DFT results

In2AlAsSb2 (P3m1), +3% biaxial strain in (0001), no Poisson relaxation | DFT (LDA) | total energy per atom referenced to zero strain: 20.16 meV per atom | average in-plane stress (tensile positive): 3.353 GPa
PbCdSn2S4 (C2/m), -1.5% (100) biaxial strain | MACE-MPA-0 (machine-learned potential) | total energy per atom referenced to zero strain: 1.968 meV per atom | average in-plane stress (tensile positive): -0.830 GPa
copper(I) sulfide (Pn-3m), -1.5% (001) biaxial strain | DFT-PBEsol | total energy per atom referenced to zero strain: 0.182 meV per atom | average in-plane stress (tensile positive): -0.075 GPa
BeBrCl (Pbam), -2% uniaxial strain along [001] | MACE-MPA-0+D3(BJ) (machine-learned potential) | total energy per atom referenced to zero strain: 1.541 meV per atom | stress along the uniaxial loading direction (positive for tension): -0.961 GPa
4H-germanium (P63/mmc), +2.25% (10-10) biaxial strain | Tersoff (force field) | total energy per atom referenced to zero strain: 11.94 meV per atom | average in-plane stress (tensile positive): 3.620 GPa
Mg2In2O5 (P63/mmc), -2% biaxial strain in the (11-20) plane | PET-MAD-S 1.6 (machine-learned potential) | total energy per atom referenced to zero strain: 5.437 meV per atom | average in-plane stress (tensile positive): -3.311 GPa
WSeTe, freestanding sheet, uniaxial strain of +3% parallel to the shortest primitive vector | PET-OMat-S (machine-learned potential) | total energy per atom referenced to zero strain: 7.021 meV per atom | 2D uniaxial stress σ (positive in tension): 2.070 N/m
CdZnSeTe (P3m1), -0.5% (0001) biaxial strain | Stillinger-Weber (force field) | total energy per atom referenced to zero strain: 0.432 meV per atom | average in-plane stress (tensile positive): -0.501 GPa
Cd4Mn2Se3Te3 (Pm), -1.2% (001) biaxial strain | PET-OMat-S+D3(BJ) (machine-learned potential) | total energy per atom referenced to zero strain: 1.914 meV per atom | average in-plane stress (tensile positive): -0.856 GPa
ordered CsBr0.5I0.5 (P4/mmm), -1% (001) biaxial strain | MACE-MPA-0 (machine-learned potential) | total energy per atom referenced to zero strain: 0.729 meV per atom | average in-plane stress (tensile positive): -0.258 GPa
cubic aluminum antimonide, +1.6% [110] uniaxial strain | PET-MAD-S 1.6 (machine-learned potential) | total energy per atom referenced to zero strain: 1.689 meV per atom | stress along the uniaxial loading direction (positive for tension): 1.148 GPa
RhCo (P-3m1), -0.5% [11-20] uniaxial strain | SevenNet-0 (machine-learned potential) | total energy per atom referenced to zero strain: 0.186 meV per atom | stress along the uniaxial loading direction (positive for tension): -0.966 GPa
ZrSnSe4, freestanding sheet, biaxially strained in plane by +3% | DFT-PBE | total energy per atom referenced to zero strain: 15.70 meV per atom | avg. in-plane σ_2D (tension > 0): 1.835 N/m
ordered Sc0.5In0.5N (C2/m), -1.2% [001] uniaxial strain | DFT-PBE | total energy per atom referenced to zero strain: 1.526 meV per atom | stress along the uniaxial loading direction (positive for tension): -3.187 GPa
KSrHfBiO6 (F-43m), +0.75% biaxial strain in the (001) plane | PET-OMAD-S (machine-learned potential) | total energy per atom referenced to zero strain: 1.595 meV per atom | average in-plane stress (tensile positive): 2.405 GPa
Mg2CdZnSe4 (Pm), +2% uniaxial strain along [100] | DFT-PBE | total energy per atom referenced to zero strain: 2.105 meV per atom | stress along the uniaxial loading direction (positive for tension): 1.281 GPa
hexagonal Laves phase HfAl2, +2% (0001) biaxial strain | DFT-r2SCAN (remark: doubtful) | total energy per atom referenced to zero strain: 11.79 meV per atom
HfZr3Mo2N6 (P-3m1), +0.5% (11-20) biaxial strain | PET-MAD-S 1.6 (machine-learned potential) | total energy per atom referenced to zero strain: 0.856 meV per atom | average in-plane stress (tensile positive): 2.446 GPa
InSc3O6 (Cm), +3.6% (010) biaxial strain | PET-MAD-S 1.6 (machine-learned potential) | total energy per atom referenced to zero strain: 29.70 meV per atom | average in-plane stress (tensile positive): 10.27 GPa
GeSi11 (P-4m2), +3.6% (001) biaxial strain | PET-OMat-S (machine-learned potential) | total energy per atom referenced to zero strain: 25.00 meV per atom | average in-plane stress (tensile positive): 5.075 GPa
strontium magnesium molybdate (I4/m), -2.4% [100] uniaxial strain | r2SCAN+D3(BJ) | total energy per atom referenced to zero strain: 4.934 meV per atom | stress along the uniaxial loading direction (positive for tension): -5.479 GPa
β-tridymite SiO2 (P63/mmc), +0.8% uniaxial strain along [0001] | non-SCC DFTB (tight binding) | total energy per atom referenced to zero strain: 0.679 meV per atom | stress along the uniaxial loading direction (positive for tension): 1.690 GPa
ordered Ge0.75Si0.25 (P3m1), +1.2% [1-100] uniaxial strain | DFT-PBE | total energy per atom referenced to zero strain: 1.208 meV per atom | stress along the uniaxial loading direction (positive for tension): 1.488 GPa
SrPbTi2O6 (I4mm), -1.5% [100] uniaxial strain | DFT-PBE | total energy per atom referenced to zero strain: 0.282 meV per atom | stress along the uniaxial loading direction (positive for tension): -1.104 GPa